Calculated properties

V3CAs (Cmcm); r2SCAN meta-GGA; pressure coefficient of the highest-frequency mode: 2.9 cm-1/GPa; Gruneisen parameter of the highest phonon mode: 0.73; lowest mode Grüneisen constant from 50 cm-1 upwards: 0.4; volumetric elastic modulus: 194 GPa
Sc2Cu2In (P4/mbm); r2SCAN meta-GGA; pressure coefficient of the highest-frequency mode: 4.5 cm-1/GPa; Gruneisen parameter of the highest phonon mode: 1.73; lowest mode Grüneisen constant from 50 cm-1 upwards: 0.9; volumetric elastic modulus: 93 GPa
Cs2CeCl6 (P-3m1); r2SCAN+rVV10; pressure coefficient of the highest-frequency mode: 9.4 cm-1/GPa; Gruneisen parameter of the highest phonon mode: 0.58; lowest mode Grüneisen constant from 50 cm-1 upwards: 0.4; volumetric elastic modulus: 18 GPa
CaRu2Ge2 (I4/mmm); r2SCAN meta-GGA; pressure coefficient of the highest-frequency mode: 2.8 cm-1/GPa; Gruneisen parameter of the highest phonon mode: 1.10; lowest mode Grüneisen constant from 50 cm-1 upwards: -0.1; volumetric elastic modulus: 112 GPa
2H-molybdenum sulfide selenide; r2SCAN+rVV10; pressure coefficient of the highest-frequency mode: 2.9 cm-1/GPa; Gruneisen parameter of the highest phonon mode: 0.27; lowest mode Grüneisen constant from 50 cm-1 upwards: 0.18; volumetric elastic modulus: 41 GPa
Ba5Au2O8 (I4/mmm); r2SCAN meta-GGA; pressure coefficient of the highest-frequency mode: 5.3 cm-1/GPa; Gruneisen parameter of the highest phonon mode: 0.85; lowest mode Grüneisen constant from 50 cm-1 upwards: -0.1; volumetric elastic modulus: 89 GPa
lanarkite (monobasic lead sulfate); r2SCAN meta-GGA; pressure coefficient of the highest-frequency mode: 3.6 cm-1/GPa; Gruneisen parameter of the highest phonon mode: 0.14; volumetric elastic modulus: 44 GPa
ordered Ga0.25Al0.75P (P-43m); r2SCAN meta-GGA; pressure coefficient of the highest-frequency mode: 6.0 cm-1/GPa; Gruneisen parameter of the highest phonon mode: 1.23; lowest mode Grüneisen constant from 50 cm-1 upwards: -1.1; volumetric elastic modulus: 90 GPa